Calculated properties

We ran r2SCAN+rVV10 on a neutral Sn atom on In's site in clean InN(10-10) (1.61 nm² cell) and found that its top-layer Sn Bader charge is 1.44 e, its Bader partial charge on tin in the 2nd atomic layer is 2.01 e, its Sn Bader charge, third atomic layer is 1.96 e, its Sn Bader charge (4th atomic layer) is 1.99 e and its Bader atomic charge of Sn in layer 6 is 1.99 e.